According to RPBE, an isolated Zr adatom on Al(100) (remark: the same calculation in r2SCAN+rVV10 missed its lab check on barriers) has a minimum activation energy for surface diffusion by hopping of 0.642 eV and an E_a for exchange with a surface atom of 0.180 eV.